Simulation summary

[r2SCAN+rVV10] trigonal Te(10-10) covered by cubic TiW(100) [bcc (100)] (remark: this method failed a lab check: work of separation): ideal work of separation = 3.21 J m-2
[r2SCAN+rVV10] P-3m1 PtSe2(0001) on F-43m BAs(110): shortest distance across the interface = 2.14 angstrom, interface dipole potential step ΔV = -0.000671 eV
[r2SCAN+rVV10 with HSE06 band edges] F-43m GaSb(110) on R-3c AlF3(11-20): barrier height for holes going from GaSb to AlF3 = 7.73 eV, barrier height for electrons going from AlF3 to GaSb = -2.40 eV
[r2SCAN+rVV10 with HSE06 band edges] Pm-3m ZrRh3(100) on Pca21 Bi2MoO6(110) (remark: this method failed a lab check: a barrier's change between two metals on one substrate): Schottky barrier height for electrons = 0.300 eV, Schottky barrier height for holes = 2.75 eV
[r2SCAN+rVV10] cubic SrTiO3(100) covered by antiperovskite Na3OCl(100): ideal work of separation = 1.86 J m-2, shortest distance across the interface = 1.86 angstrom, interface dipole potential step ΔV = -2.62 eV
[r2SCAN+rVV10] P-6m2 WC(10-10) on P-3m1 La2O3(0001): shortest distance across the interface = 1.39 angstrom, interface dipole potential step ΔV = 1.26 eV
[r2SCAN+rVV10] Fm-3m K2SiF6(110) on Cmcm Sr2Ta2O7(010): ideal work of separation = 0.527 J m-2, shortest distance across the interface = 2.43 angstrom, interface dipole potential step ΔV = 0.288 eV
[r2SCAN+rVV10 with HSE06 band edges] fcc Au(111)/tetragonal Ag2BaGeS4(110) interface, lattice match 3 (remark: this method failed a lab check: a barrier's change between two metals on one substrate): Schottky barrier height for electrons = 1.27 eV, Schottky barrier height for holes = 0.357 eV
[DFT (r2SCAN)] Ba2 Ga3 Ge1 (space group Fmmm): volume = 28 Å³ per atom
[r2SCAN+rVV10 with HSE06 band edges] rhombohedral NaInS2(10-11)/tetragonal Bi2O2Se(101) interface: barrier height for holes going from NaInS2 to Bi2O2Se = -0.975 eV, barrier height for electrons going from Bi2O2Se to NaInS2 = 0.881 eV
[r2SCAN+rVV10 with HSE06 band edges] tetragonal LaCuOS(001)/cubic InAs(100) interface: barrier height for holes going from LaCuOS to InAs = 0.0602 eV, barrier height for electrons going from InAs to LaCuOS = 2.63 eV
[r2SCAN+rVV10] Pm-3m HfIr3(100) on Cmcm CrB(010): ideal work of separation = 5.58 J m-2, shortest distance across the interface = 2.01 angstrom, ΔΦ (HfIr3 relative to CrB) = 0.112 eV
[r2SCAN+rVV10] Pm-3m ScPt(110) on Pm-3m NdCd(110): ideal work of separation = 2.12 J m-2, shortest distance across the interface = 2.96 angstrom, ΔΦ (ScPt relative to NdCd) = 0.184 eV
[r2SCAN+rVV10] trigonal BaMg2As2(0001) covered by orthorhombic KNbO3(010): ideal work of separation = 0.876 J m-2, shortest distance across the interface = 1.94 angstrom, interface dipole potential step ΔV = 0.0729 eV
[r2SCAN+rVV10] Fm-3m Co2FeAl(110) on P63/m Si3N4(10-10) (remark: this method failed a lab check: work of separation): ideal work of separation = 2.71 J m-2
[HSE06 + spin-orbit coupling] Si0.15625Ge0.78125Sn0.0625/Ge interface on Si0.875Sn0.125(110): barrier height for electrons going from Si0.15625Ge0.78125Sn0.0625 to Ge = 0.0205 eV, barrier height for holes going from Si0.15625Ge0.78125Sn0.0625 to Ge = -0.0189 eV, calculated band gap of Si0.15625Ge0.78125Sn0.0625 = 0.600 eV, calculated band gap of Ge = 0.602 eV